Simulation summary

## single V adatom on suspended graphene with a tetravacancy made by removing one C atom and its three neighbours, each of its 6 edge atoms terminated by one H, at the saddle point for penetration through the sheet
r²SCAN+rVV10 results
d_min(V–H): 2.06 angstrom